First-principles data

With r²SCAN molecular dynamics, we obtain for one impact of a neutral 25 eV F atom on (100) face of TiN with no adsorbed species (perpendicular impact, aimed 1.08 Å laterally from a surface N at the very top and 1.12 Å from a Ti atom 0.2 Å beneath the top, 0 K slab) (remark: not checked against measurements; one trajectory, not a mean) a relaxed depth d of the F that remains, measured down from the host's highest atom of -2.0 angstrom and a number of slab bonds broken and not re-formed between the remaining atoms after relaxation of 0.00.